Computed values

[DD-RSH-CAM] R-Nb2O5 (space group C2/m), substitutional F on the O site, atomic position 4i: 0.15, 0, 0.51 (remark: further charges may be stable): photoluminescence linewidth at room temperature for recombination of a valence-band hole with the defect in charge state 0 = 0.72 eV
[r²SCAN+rVV10 with HSE06 band edges] CdAg2SiTe4 (space group I-42m), Te vacancy: no. of unpaired e⁻ (charge +2) = 0.00, no. of unpaired e⁻ (charge 0) = 0.00, no. of unpaired e⁻ (charge -1) = 1, no. of unpaired e⁻ (charge -2) = 0.00
[r²SCAN+rVV10] (100) GaBa2SbS5 surface (space group Pnma), S-terminated, with Sb beneath: change in distance of the outermost S atoms from the slab midplane on relaxation = -0.26 Å
[DFT (r2SCAN)] (101) Mn3Ti5 surface (space group P4/mmm), Mn-terminated, with Mn and Ti beneath: work function = 3.73 eV
[DFT (r2SCAN)] SmPtSn (space group Pnma), (101) surface, ending in Sm2Pt over Sn: surface formation energy = 1.09 J/m2
[DFT (r2SCAN)] (001) Cu2As surface (space group P4/nmm), Cu-terminated, with As beneath: change in distance of the outermost Cu atoms from the slab midplane on relaxation = -0.08 Å
[DFT (r2SCAN)] (111) AgCu4Ho surface (space group F-43m), Ag-terminated, with Cu beneath: work function = 4.39 eV
[r²SCAN+rVV10] Au3AgBa8 (space group R-3m): layer strain upon isolation from the bulk = 0.9 %, d_interlayer (bulk) = 7.41 Å, distance of closest approach between atoms of different layers = 4.67 Å